DFT results

Hg substituting for Zn (site 1 of 3) in MgCdZn6S8 (P-42m) (1 in 12) was studied in r2SCAN, where its ΔE_sub equals 1.55 eV.

A Ge_Bi center in tetragonal BiMnNa (P4/nmm) (substitution level 1/8) was studied in r2SCAN, where its ΔE_sub equals 0.82 eV.

Within HSE06, a Lu_Sc center (next to 1 Fe, 6 Sc and 7 Zn) in monoclinic Zn5FeSc6 (C2/m) (substitution level 1/12) is found to have a ΔE_sub of 0.21 eV.

A B_Ge center (site 2 of 3) in monoclinic ordered Sn0.25Ge0.75Te (Pm) (substitution level 1/12) was studied in r2SCAN (remark: doubtful: it includes the strain energy of another functional's geometry), where its ΔE_sub equals 2.37 eV.

A S_P center in B1 scandium phosphide (substitution level 1/27) was studied in PBEsol, where its ΔE_sub equals -1.55 eV.

Mg substituting for In in rock-salt InP (Fm-3m) (1 in 16) was studied in HSE06 (remark: doubtful), where its ΔE_sub equals -0.41 eV.

Within LDA, Se substituting for Nb in rhombohedral KNbO3 (R3m) (1 in 9) (remark: doubtful: it includes the strain energy of another functional's geometry) is found to have a ΔE_sub of 9.12 eV.

Within vdW-DF-C09, Au substituting for Co (next to 9 Co, 1 Fe and 2 Ni) in FeCo7Ni2 (P-1) (1 in 21) (remark: doubtful: it includes the strain energy of another functional's geometry) is found to have a ΔE_sub of 0.87 eV.

A Br_O center (site 1 of 3) in orthorhombic BiAg2O3 (Pnn2) (substitution level 1/12) was studied in MACE-MPA-0 (machine-learned potential), where its ΔE_sub equals -0.05 eV.

A Bi_Te center (site 3 of 5) in trigonal ordered Pb2SnS0.5Te2.5 (P3m1) (substitution level 1/20) was studied in HSE06 (remark: doubtful: it includes the strain energy of another functional's geometry), where its ΔE_sub equals 1.61 eV.

Within BEEF-vdW, Cd substituting for Al (next to 2 Co, 2 Ni and 4 Pt) in CoPt3Ni2Al6 (C2/m) (1 in 12) (remark: not the ground state; doubtful: it includes the strain energy of another functional's geometry) is found to have a ΔE_sub of 1.63 eV.

Pb substituting for Ir in IrO2 (P42/mnm) (1 in 8) was studied in SCAN (remark: doubtful: it includes the strain energy of another functional's geometry), where its ΔE_sub equals 0.83 eV.

A Se_Cl center in monoclinic AuRb4I2Cl (P2/m) (substitution level 1/4) was studied in WC (remark: doubtful: it includes the strain energy of another functional's geometry), where its ΔE_sub equals 3.38 eV.

A Si_Sn center in cubic barium tin oxide (substitution level 1/8) was studied in r2SCAN, where its ΔE_sub equals -1.28 eV.

Within MACE-MPA-0 (machine-learned potential), a Ga_B center in cubic Cu5Pd5B2 (F-43m) (substitution level 1/4) is found to have a ΔE_sub of -0.26 eV.

Within PBEsol, a Ta_Y center in tetragonal CuPt2Y (I4/mmm) (substitution level 1/8) (remark: doubtful) is found to have a ΔE_sub of 0.53 eV.